Computed values

monoclinic ZnY2Ge in P2_1/m
functional: DFT (r2SCAN)
product of resistivity and electron mean free path along the least favourable axis: 32.0 ×10⁻¹⁶ Ω m²
transport spin polarization: 32 %

orthorhombic C2H2AgClN2S2 in P2_12_12_1
functional: r2SCAN+rVV10
density-of-states mass md* for holes: 3.8 m_0
NV (300 K): 1.9e+20 per cm³
splitting of the top two valence bands: 0.00 eV

tetragonal RhNiTa2 in P4mm
functional: DFT (r2SCAN)
Fermi-level DOS including spin-orbit effects: 0.47 per eV per atom
E_coh with spin-orbit coupling: 6.60 eV atom⁻¹

monoclinic Bi2Pb3O8 in C2/m
functional: DFT (r2SCAN)
average Bader volume per Pb atom: 17.1 Å³
average Bader volume per Bi atom: 21.8 Å³
average Bader volume per O atom: 16.0 Å³